Compound  Space group  Case  Functional  Remark  Result
ordered Zr<sub>0.5</sub>Ti<sub>0.5</sub>SiSe  P4mm  neutral silicon-on-selenium antisite defect (4-fold site), 24-atom cell, from the pure elements  PET-OMat-S (machine-learned potential)  -  formation energy 1.8 eV
Al1 Cu4 Ti2 W1  P2<sub>1</sub>/m  (001) face, 11.3 Å film  rev-vdW-DF2  -  work function 3.8 eV
Al1 Ir1 Sc2  P4/mmm  (110) face, 9.3 Å film  PBEsol  -  work function 4.0 eV
As1 Pd5 Pt1  P4/mmm  neutral vacant palladium site (11-fold site), 28-atom cell  HISS  -  density of states within about 0.4 eV of the Fermi level 0.416 states/eV per atom
Br2 Cl2 Mg1 Rb2  I4/mmm  (100) face, 12.5 Å film  HSE06  -  surface energy 0.2 J/m2
Cu2 Mn1 Rh5  I4/mmm  (100) face, 9.4 Å film  PBEsol  -  mean distance to the nearest neighbour 2.571 Å; distance between the film's outermost nuclei 7.501 Å; shortest distance between two atoms 2.540 Å
F12 Ni1 V2  P-1  neutral vacant fluorine site (site 3 of 6), 45-atom cell  r²SCAN+rVV10  doubtful: a label or description may not fit the structure that was computed  mean outward shift of the defect site's first shell of neighbours -0.064 Å; largest shift of a host atom 2.404 Å
Ag1 Ba1 F5  P-1  (100) face, 8.3 Å film  r2SCAN  -  mean distance to the nearest neighbour 2.086 Å; distance between the film's outermost nuclei 8.200 Å; shortest distance between two atoms 1.911 Å